Computed values

When FePd6Ag (space group No. 123) is calculated with r2SCAN, the bare Drude plasma energy is 5.82 eV, the smallest eigenvalue of the unscreened plasma frequency tensor is 5.55 eV, the plasmonic quality factor −ε1/ε2 at 633 nm is 0.53, the solar-weighted absorptance of an optically thick sample is 30 %, the daylight transmittance of a 10 nm film is 20 % and the width of the hyperbolic region is 0.00 eV.